Computed values

PBEsol gives ZrNbSe$_2$Te$_2$ (No. 10) an a-axis lattice constant of 6.316 Å, a unit-cell parameter b of 3.607 Å, a c lattice constant of 6.522 Å, a crystallographic density D$_x$ of 6.678 g cm⁻³, a mean nearest-neighbour distance of 2.683 Å and a ∠(a, c) of the conventional cell of 91.73 deg.
PBEsol gives Y3CH5 (P-62m) a calculated electronic band gap of 0.00 eV.